First-principles data

* CeRuB₂ (cerium ruthenium boride) (Pnma): DFT (r2SCAN) imaginary part of the interband dielectric function at 3 eV 19, imaginary part of the interband dielectric function at 5 eV 11
* HfZr₂Rh₂CuAl₃ (Amm2): DFT (r2SCAN) imaginary part of the interband dielectric function at 3 eV 14, imaginary part of the interband dielectric function at 5 eV 9.8
* Fe₄Ni₂GeSi (P4̄m2): DFT (r2SCAN) imaginary part of the interband dielectric function at 0.5 eV 11, imaginary part of the interband dielectric function at 0.75 eV 8.9, imaginary part of the interband dielectric function at 1 eV 21, imaginary part of the interband dielectric function at 1.25 eV 21, imaginary part of the interband dielectric function at 1.5 eV 18, imaginary part of the interband dielectric function at 2 eV 19
* Eu₂NiH₆ (europium nickel hydride) (I4/mmm): DFT (r2SCAN) imaginary part of the interband dielectric function at 0.5 eV 22, imaginary part of the interband dielectric function at 0.75 eV 18, imaginary part of the interband dielectric function at 1 eV 12, imaginary part of the interband dielectric function at 1.25 eV 3.0, imaginary part of the interband dielectric function at 1.5 eV 1.1, imaginary part of the interband dielectric function at 2 eV 1.3
* Ba4AgAu (P4/mmm): DFT (r2SCAN) imaginary part of the interband dielectric function at 3 eV 4.1, imaginary part of the interband dielectric function at 5 eV 3.8
* Ru₉Al₃B₈ (ruthenium aluminum boride) (P6̄2m): DFT (r2SCAN) imaginary part of the interband dielectric function at 0.5 eV 9.0, imaginary part of the interband dielectric function at 0.75 eV 8.5, imaginary part of the interband dielectric function at 1 eV 15, imaginary part of the interband dielectric function at 1.25 eV 24, imaginary part of the interband dielectric function at 1.5 eV 22, imaginary part of the interband dielectric function at 2 eV 17
* intermetallic Hf₂RhPt₅ (Pbam): DFT (r2SCAN) imaginary part of the interband dielectric function at 0.5 eV 19, imaginary part of the interband dielectric function at 0.75 eV 19, imaginary part of the interband dielectric function at 1 eV 17, imaginary part of the interband dielectric function at 1.25 eV 17, imaginary part of the interband dielectric function at 1.5 eV 22, imaginary part of the interband dielectric function at 2 eV 28
* intermetallic HfCu₂Au₂ (R3̄m): DFT (r2SCAN) imaginary part of the interband dielectric function at 3 eV 13, imaginary part of the interband dielectric function at 5 eV 11
* Pd₄SbTe (Cmc2₁): DFT (r2SCAN) imaginary part of the interband dielectric function at 0.5 eV 75, imaginary part of the interband dielectric function at 0.75 eV 58, imaginary part of the interband dielectric function at 1 eV 45, imaginary part of the interband dielectric function at 1.25 eV 32, imaginary part of the interband dielectric function at 1.5 eV 25, imaginary part of the interband dielectric function at 2 eV 17
* intermetallic YAg₂Au₈ (C2/m): DFT (r2SCAN) imaginary part of the interband dielectric function at 3 eV 8.8, imaginary part of the interband dielectric function at 5 eV 5.6
* CoRhGa2 (Fm-3m): DFT (r2SCAN) imaginary part of the interband dielectric function at 0.5 eV 16, imaginary part of the interband dielectric function at 0.75 eV 11, imaginary part of the interband dielectric function at 1 eV 16, imaginary part of the interband dielectric function at 1.25 eV 20, imaginary part of the interband dielectric function at 1.5 eV 24, imaginary part of the interband dielectric function at 2 eV 18
* intermetallic Hf₂Fe₃Ru (P6₃/mmc): DFT (r2SCAN) imaginary part of the interband dielectric function at 0.5 eV 65, imaginary part of the interband dielectric function at 0.75 eV 50, imaginary part of the interband dielectric function at 1 eV 40, imaginary part of the interband dielectric function at 1.25 eV 36, imaginary part of the interband dielectric function at 1.5 eV 36, imaginary part of the interband dielectric function at 2 eV 30
* intermetallic ErBi (Fm3̄m): r²SCAN+rVV10 imaginary part of the interband dielectric function at 3 eV 13, imaginary part of the interband dielectric function at 5 eV 10
* SrGaAl (P-6m2): DFT (r2SCAN) imaginary part of the interband dielectric function at 0.5 eV 19, imaginary part of the interband dielectric function at 0.75 eV 20, imaginary part of the interband dielectric function at 1 eV 14, imaginary part of the interband dielectric function at 1.25 eV 12, imaginary part of the interband dielectric function at 1.5 eV 22, imaginary part of the interband dielectric function at 2 eV 9.3
* Sr₅Ca₂Sn₃N₂ (strontium calcium tin nitride) (Cmmm): DFT (r2SCAN) imaginary part of the interband dielectric function at 0.5 eV 9.6, imaginary part of the interband dielectric function at 0.75 eV 6.9, imaginary part of the interband dielectric function at 1 eV 5.4, imaginary part of the interband dielectric function at 1.25 eV 8.1, imaginary part of the interband dielectric function at 1.5 eV 10, imaginary part of the interband dielectric function at 2 eV 9.5
* intermetallic LaMg₂Ag₄ (I4/mmm): DFT (r2SCAN) imaginary part of the interband dielectric function at 0.5 eV 61, imaginary part of the interband dielectric function at 0.75 eV 38, imaginary part of the interband dielectric function at 1 eV 35, imaginary part of the interband dielectric function at 1.25 eV 28, imaginary part of the interband dielectric function at 1.5 eV 24, imaginary part of the interband dielectric function at 2 eV 16
* intermetallic VCr₂Fe (F4̄3m): DFT (r2SCAN) imaginary part of the interband dielectric function at 0.5 eV 22, imaginary part of the interband dielectric function at 0.75 eV 29, imaginary part of the interband dielectric function at 1 eV 39, imaginary part of the interband dielectric function at 1.25 eV 41, imaginary part of the interband dielectric function at 1.5 eV 34, imaginary part of the interband dielectric function at 2 eV 24
* intermetallic TiMnNiAl (F4̄3m): DFT (r2SCAN) imaginary part of the interband dielectric function at 0.5 eV 19, imaginary part of the interband dielectric function at 0.75 eV 22, imaginary part of the interband dielectric function at 1 eV 40, imaginary part of the interband dielectric function at 1.25 eV 39, imaginary part of the interband dielectric function at 1.5 eV 35, imaginary part of the interband dielectric function at 2 eV 24
* intermetallic BaCaPt₂Ga₄ (Amm2): DFT (r2SCAN) imaginary part of the interband dielectric function at 0.5 eV 60, imaginary part of the interband dielectric function at 0.75 eV 42, imaginary part of the interband dielectric function at 1 eV 29, imaginary part of the interband dielectric function at 1.25 eV 23, imaginary part of the interband dielectric function at 1.5 eV 22, imaginary part of the interband dielectric function at 2 eV 15
* intermetallic Sr₂PdAu₂ (C2/m): DFT (r2SCAN) imaginary part of the interband dielectric function at 3 eV 7.7, imaginary part of the interband dielectric function at 5 eV 4.2
* Y₅Ge₂Bi₂ (Cmce): r²SCAN+rVV10 imaginary part of the interband dielectric function at 0.5 eV 27, imaginary part of the interband dielectric function at 0.75 eV 18, imaginary part of the interband dielectric function at 1 eV 19, imaginary part of the interband dielectric function at 1.25 eV 14, imaginary part of the interband dielectric function at 1.5 eV 15, imaginary part of the interband dielectric function at 2 eV 15
* intermetallic TiNiPt₂ (P4/mmm): DFT (r2SCAN) imaginary part of the interband dielectric function at 3 eV 29, imaginary part of the interband dielectric function at 5 eV 7.5
* intermetallic Ca₂Au₃Zn (Cm): DFT (r2SCAN) imaginary part of the interband dielectric function at 0.5 eV 66, imaginary part of the interband dielectric function at 0.75 eV 39, imaginary part of the interband dielectric function at 1 eV 20, imaginary part of the interband dielectric function at 1.25 eV 14, imaginary part of the interband dielectric function at 1.5 eV 13, imaginary part of the interband dielectric function at 2 eV 12
* V₁₁CrB₈ (vanadium chromium boride) (P2/m): DFT (r2SCAN) imaginary part of the interband dielectric function at 3 eV 21, imaginary part of the interband dielectric function at 5 eV 12